Computed values

compound & case & functional & remark & lattice strain along c if the cell were freed [%] & lattice strain perpendicular to c if the cell were freed [%] & linear lattice strain per dopant density [Å³] & calculated change in the band gap from the dopants' lattice strain alone [eV] \\
\hline
SnO2 (P42/mnm) with Se on 3.12% of the O sites (1.7×10²¹ cm⁻³) & periodic array of neutral dopants, at the undoped r2SCAN lattice, site symmetry m & r2SCAN meta-GGA & not checked against measurements; another form is close in energy, and other methods may prefer it & 0.592 & 1.128 & 5.50 & -0.316 \\
Se-doped 4H-SiC (P6₃mc, 1.3×10²¹ cm⁻³, 2.78% of C sites substituted) & periodic array of neutral dopants, site beside 4 Si (hexagonal), at the undoped r2SCAN lattice, site symmetry m & r2SCAN meta-GGA & not checked against measurements; another form is close in energy, and other methods may prefer it & 0.670 & 0.662 & 4.95 & 0.001 \\